{"compound": "ordered In0.25Ga0.75S", "system": "ultrathin sheet", "method": "PBEsol", "remark": "doubtful", "ionization potential (IP) [eV]": 6.17}
{"compound": "AgTaO3", "space_group": "#167", "method": "PBE0@PBE", "computed lowest direct band-gap energy E_dir [eV]": 4.525}
{"compound": "CoCu2S4", "space_group": "Imma", "method": "TPSS", "remark": "doubtful: it includes the strain energy of another functional's geometry", "formation energy referenced to the Fd-3m phases of Co3S4 and Cu3S4 [meV/atom]": -73.64}
{"compound": "Ru3Ga(0001) slab", "space_group": "#194", "system": "8.6 Å film", "method": "PBEsol", "workfunction [eV]": 4.80}
{"compound": "Al3AsSb2", "space_group": "#115", "system": "neutral missing As atom (VAs), 24-atom cell", "method": "RPBE", "remark": "doubtful", "net spin magnetization integrated over the cell [μB]": 0.327, "maximum local spin moment [μB]": 0.070}
{"compound": "ordered WSe1.25Te0.75", "space_group": "#156", "system": "neutral Te interstitial (Te_i), 36-atom cell", "method": "PBE+D3(BJ)", "remark": "doubtful: the cells may differ in a second way, such as a distortion that only some of them made, so their differences needn't come from the stated change", "max. displacement of host atoms [Å]": 1.864}
{"compound": "GeSiO4", "space_group": "Pmn21", "system": "(010) surface, 8.7 Å film", "method": "HSE06@PBE", "computed electronic band gap [eV]": 5.09}
{"compound": "GeSe", "system": "neutral missing Ge atom (VGe) in a sheet, 36-atom cell", "method": "PBEsol", "computed max. energy gap near E_F [eV]": 0.845, "computed energy gap between occupied and unoccupied states [eV]": 0.000}
{"compound": "ScIn2AlN4", "space_group": "C2/m", "system": "neutral N interstitial, 32-atom cell, from the pure elements", "method": "PBE", "remark": "doubtful: it includes the strain energy of another functional's geometry", "E_f [eV]": 2.87}
{"compound": "B6P", "space_group": "R-3m", "system": "(0001) surface, 7.9 Å film", "method": "optB88-vdW", "electron affinity [eV]": 4.43}
{"compound": "VSnS4", "space_group": "#10", "system": "ultrathin sheet, 2 layers", "method": "LDA", "workfunction [eV]": 6.18}
{"compound": "MnFe5", "space_group": "#12", "method": "MEAM (force field)", "Voigt–Reuss–Hill shear modulus [GPa]": 83.19, "polycrystalline Young's modulus (Hill) [GPa]": 213.0}
{"compound": "chalcopyrite AgGaS2", "space_group": "I-42d", "system": "(110) surface, 4.0 Å film", "method": "PBE", "electron affinity [eV]": 3.61}
{"compound": "BeHg2Zn", "space_group": "P21", "system": "(001) surface, 18.8 Å film", "method": "PBEsol", "workfunction [eV]": 4.57}
{"compound": "ScRuGe(10-10) slab", "space_group": "#189", "system": "11.9 Å film", "method": "LDA", "average nearest-neighbor distance ⟨d_NN⟩ [Å]": 2.540, "z_max − z_min of the slab's atomic positions [Å]": 10.47, "minimum atomic pair distance r_min [Å]": 2.412}
{"compound": "zinc blende GaAs(110) slab", "system": "8.0 Å film", "method": "HSEsol", "computed electronic band gap [eV]": 1.61, "experiment": "bulk GaAs (sphalerite, F-43m): band gap 1.42 eV (298 K)"}